Crystal  Symmetry  System  Functional  Vacuum work function [eV]
ScHfAu<sub>4</sub>  C2/m  (010)-oriented surface, thickness t = 8.8 Å  HSE12s  4.12
La2Ir  -  (10-10) film, about 11 Å thick, with Lu for the outermost La  GGA-PBEsol  3.14